the gas-phase reaction CH3C(O)OH + cyclo[NHSiH2NHSiH2] → CH3C(O)OSiH2NHSiH2NH2, second reactant: a molecular model of a silazane ring of two Si; surface modeled: silicon nitride
functional: CCSD(T)//ωB97X-D3(BJ)
remark: not checked against measurements; a structure keeps a stray imaginary mode
enthalpic barrier at 298 K from infinitely separated reactants along the singlet reaction path: -21.4 kJ/mol